Simulation summary

The (101̄2) face of barium magnesium phosphide (BaMg₂P₂) (P3̄m1) was studied in r2SCAN+rVV10, where its surface energy per unit area equals 0.85 J/m2.

Within DFT (r2SCAN), the (111) face of manganese aluminum silicide (MnAl₂Si) (P4₂/mnm) (NM calculation) (remark: may be polar) is found to have a surface energy per unit area of 1.76 J/m2.